Calculated properties

Task: estimate the r2SCAN result for the (0001) rhombohedral Ce2Mg2Zn15 surface (space group R-3m) (remark: on the CeZn3 side of (0001), next to Ce and Zn).
Answer: kinetic barrier to dissociation of surface-bound N2 with the r2SCAN meta-GGA 0.96 eV, dissociative adsorption barrier of gas-phase N2 (r2SCAN) 0.37 eV, r2SCAN final-state (FS) energy of N2 split into neighbouring adsorbates -0.75 eV and N2 dissociation TS energy (r2SCAN) 0.367 eV

Task: estimate the r2SCAN result for Ca3Rh7B2 (space group R-3m).
Answer: E_f -0.53 eV/atom

Q: What does r2SCAN give for orthorhombic RbBiClF3 (space group Pbca)?
A: The theoretical E_gap is 5.32 eV.

Task: estimate the r2SCAN result for the (111) surface of FeCo3Ga4 (space group P4/mmm).
Answer: workfunction 4.66 eV

Task: estimate the HSE06 result for monoclinic RbTaO3 (space group C2/m).
Answer: theoretical E_gap 5.18 eV

Q: What does G0W0 from r2SCAN give for rhombohedral LiLa2FeO6 (space group R-3) (start: r²SCAN)?
A: The G0W0 quasiparticle band gap (r2SCAN starting point) is 2.46 eV, the minimum direct quasiparticle gap within a single spin channel (G_0W_0, r²SCAN starting point) is 2.49 eV, the CBM exchange splitting ΔE_ex (G₀W₀/r²SCAN) is 0.00 eV and the valence band edge spin splitting (G0W0 on r2SCAN) is 0.00 eV.

Q: What does r2SCAN give for the (11-21) hexagonal Zr3Cu4Ge2 surface (space group P-62m)?
A: The surface energy per unit area is 1.82 J m⁻².

Task: estimate the r2SCAN result for hexagonal LaMn6Sn2Ge4 (space group P6/mmm).
Answer: density 7.02 g/cm3, formation energy ΔE_cp relative to the most competing phases 126 meV atom⁻¹, atomisation energy per atom 3.70 eV/atom and electronic DOS g(E_F) 0.52 per eV per atom

Q: What does r2SCAN give for interstitial N in Ti5Si (space group R32)?
A: The binding energy for single-N insertion is 2.53 eV, the ΔV on adding one N atom is 5.2 Å^3 and the change in total magnetization of the cell upon insertion of one N atom is 0.00 Bohr magnetons.

Task: estimate the r2SCAN result for Cs2HfO3 (space group Cmc21).
Answer: theoretical smallest direct gap 3.63 eV

Q: What does r2SCAN+rVV10 give for trigonal HfZr3N2 (space group P-3m1)?
A: The shear elastic modulus is 82 GPa and the Young's modulus is 212 GPa.

Task: estimate the HSE06 with spin-orbit coupling where it matters, at 300 K result for BeGa2S4 (space group I-42m).
Answer: m*_DOS,h (HSE06) 1.33 mₑ

Q: What does r2SCAN+rVV10 give for rhombohedral Hf3ZrC2 (space group R-3m)?
A: The crystal elongation from the Wulff construction is 1, the equilibrium morphology flatness is 1.28, the Wulff-averaged surface energy is 2.25 J m⁻² and the formation energy of a 5 nm nanoparticle is -0.436 eV/atom.

Q: What does HSE06 give for MgGa2O4 (space group P4122)?
A: The theoretical E_gap is 4.76 eV.

Q: What does r2SCAN give for the (331) surface of HfMoZn4 (space group F-43m)?
A: The surface energy per unit area is 2.04 J m⁻².

Q: What does r2SCAN+rVV10 give for the (0 1 0) orthorhombic HgCd2Se2S surface (space group Imm2)?
A: The ionisation potential from a semi-local functional is 5.98 eV and the electron affinity E_ea calculated with a semilocal XC functional is 5.43 eV.

Q: What does r2SCAN+rVV10 give for the (1 1 1) cubic Y6Al2N surface (space group Fm-3m)?
A: The workfunction is 3.63 eV.

Task: estimate the r2SCAN result for monoclinic Lu5Te7 (space group C2/m).
Answer: net spin moment 0.00 Bohr magnetons per atom

Task: estimate the BEEF-vdW, on RPBE's structures result for the (210) surface of FeB-type TiSi (space group Pnma).
Answer: energy of adsorption E_ad of oxygen at the BEEF-vdW level -1.50 eV

Task: estimate the r2SCAN+rVV10 result for the (0 1 0) orthorhombic BaC2O2N4·3H2O surface (space group Pnma) (remark: perhaps lowered by a distortion).
Answer: surface energy per unit area 0.30 J m⁻²

Q: What does r2SCAN give for F in an interstitial position in fct CoPt?
A: The binding energy for single-F insertion is -0.24 eV, the ΔV on adding one F atom is 16.6 Å^3 and the change in total magnetization of the cell upon insertion of one F atom is 1.74 Bohr magnetons.

Task: estimate the HSEsol result for tetragonal CdIn16Ge7Te32 (space group I-4).
Answer: net spin moment 0.00 Bohr magnetons per atom

Task: estimate the r2SCAN result for cubic Ta2NbRe (space group Fm-3m).
Answer: cell volume per atom 16.9 Å³ per atom

Task: estimate the the study of adsorption in BEEF-vdW (on RPBE's structures) result for the (0001) trigonal FeCoGa surface (space group P-3m1).
Answer: Bayesian error estimate σ for the adsorption energy of oxygen (BEEF-vdW) 0.22 eV